First-principles data

- L12 VPt3, hafnium on the platinum site (Hf_{Pt}), 1/24 substitution: PET-OMat-S (machine-learned potential) substitution energy -1.1 eV
- tetragonal RuSn2 in I4/mcm, tungsten on the tin site (W_{Sn}), 1/16 substitution: hybrid DFT (HSE06) substitution energy 1.9 eV
- rhombohedral Ti2AlC in R3m, vanadium on the titanium site (site 1 of 2), 1/14 substitution: DFT (LDA) (remark: doubtful: it includes the strain energy of another functional's geometry) substitution energy 0.4 eV
- Ga2SSeTe in Cm, P substituting for S, 1 in 6: DFT-PBEsol substitution energy 1.2 eV
- Pd2Sn3 in P63/mmc, In substituting for Pd, 1 in 12: DFT (r2SCAN) (remark: doubtful) substitution energy 1.5 eV
- tialite (Al2TiO5), selenium on the aluminum site (Se_{Al}), 1/12 substitution: r²SCAN+rVV10 substitution energy 9.7 eV
- cubic Rh6SnSb in Fm-3m, indium on the tin site (In_{Sn}), 1/4 substitution: hybrid DFT (HSE06) substitution energy 0.8 eV
- trigonal PbSi5Ge6 in P3m1, bismuth on the germanium site (Bi_{Ge}) (site 2 of 6), 1/18 substitution: hybrid DFT (HSE06) (remark: doubtful: it includes the strain energy of another functional's geometry) substitution energy 1.3 eV